{"formula": "tetragonal rutile stannic oxide", "case": "Zn-for-Sn substitution, charge -1, spin 1/2, about Cs symmetry, nucleus: Sn with 6 O at 2.06 to 2.07 Å, 3.72 Å from the atom with the most spin", "xc": "PBEsol on HSE06 geometries", "remark": "the isotropic part lacks core polarization", "isotropic component of the tin-119 hyperfine tensor [MHz]": 18.4, "A_dip(¹¹⁹Sn) (A∥ = A_iso + 2A_dip) [MHz]": -0.28}
{"formula": "elementary step CH₃CH₂I* → C₂H₅* + I* on Cl-covered Rh(111) with 6.0 preadsorbed Cl atoms per nm²", "case": "slab cell with a surface area of 1.01 nm²", "xc": "rev-vdW-DF2", "remark": "this method missed its lab check on clean surfaces' barriers; any barrier to entering the layer is left out", "energy of the activated complex relative to the reactant in the gas phase [eV]": -0.15}